{"formula": "monoclinic Zn₂Ta₂O₇ (zinc tantalum oxide)", "sg": "#12", "xc": "r2SCAN meta-GGA", "formation energy [eV/atom]": -2.48}
{"formula": "tetragonal Zr-Tc-Al compound Zr₂TcAl (103)", "sg": "#123", "xc": "r2SCAN meta-GGA", "surface energy σ [J m-2]": 2.02}
{"formula": "orthorhombic HfTiO₄ (hafnium titanium oxide)", "sg": "#18", "xc": "r2SCAN, of the electrons alone, at long wavelengths", "birefringence Δn": 0.125, "refractive index n": 2.350, "measured": "HfTiO4 (orthorhombic, Pbcn): refractive index 2.08 (film, at 550 nm, as deposited, XPS Hf:Ti 0.48:0.52)"}
{"formula": "tetragonal ZnGa₂SiAs₄", "sg": "#121", "xc": "r2SCAN+rVV10", "contribution of {001} to the surface area of the equilibrium crystal shape (ECS) [%]": 0.4}
{"formula": "cubic Ba₁₆AsO₁₅", "sg": "#229", "xc": "r2SCAN0", "magnetization M [μB/atom]": 0.00}
{"formula": "rhombohedral Co-Ni compound Co₄Ni₃", "sg": "#166", "xc": "r2SCAN meta-GGA", "density [g/cm3]": 9.21, "energy relative to competing phases [meV/atom]": 38, "cohesive energy [eV/atom]": 4.68, "D(EF) [per eV per atom]": 0.86}
{"formula": "Pd8TcSe15", "sg": "P1", "xc": "r2SCAN+rVV10", "cell volume per atom [Å³ per atom]": 20.9}
{"formula": "monoclinic Zr₅MoN₆ (zirconium molybdenum nitride)", "sg": "#12", "xc": "r2SCAN meta-GGA", "formation energy [eV/atom]": -1.66}
{"formula": "orthorhombic YMnB (yttrium manganese boride)", "sg": "#63", "xc": "r2SCAN meta-GGA", "bulk modulus B0 [GPa]": 74}
{"formula": "CrO3", "sg": "Ama2", "xc": "r2SCAN meta-GGA", "remark": "without LO-TO splitting", "maximum zone-center phonon frequency (no LO-TO splitting) [cm^-1]": 1070}
{"formula": "chalcopyrite ZnSnP2", "sg": "I-42d", "xc": "r2SCAN meta-GGA", "formation energy E_f of the most favorable swap defect between two different elements [eV]": 0.81}
{"formula": "hexagonal Ta-Ru compound TaRu₇", "sg": "#187", "xc": "GGA-PBEsol", "formation energy [eV/atom]": -0.08}
{"formula": "M'-HoTaO₄ (010)", "xc": "r2SCAN+rVV10", "remark": "4f levels left out", "electron affinity χ from a semilocal functional [eV]": 3.45, "semilocal ionisation potential IP = E_vac − EV [eV]": 8.02}
{"formula": "orthorhombic BaMgF₄ (barium magnesium fluoride)", "sg": "#36", "xc": "r2SCAN meta-GGA", "density [g/cm3]": 4.54, "energy relative to competing phases [meV/atom]": 4, "cohesive energy [eV/atom]": 5.23, "measured": "density 4.5 g/cm³"}
{"formula": "tetragonal Hf₂N (hafnium nitride)", "sg": "#136", "case": "(111) surface plane", "xc": "r2SCAN meta-GGA", "molecular N₂ adsorption energy (DFT, r2SCAN) [eV]": -3.38}
{"formula": "Ta3AlC2", "sg": "P63/mmc", "xc": "r2SCAN meta-GGA", "formation energy E_f of the most favorable swap defect between two different elements [eV]": 3.31}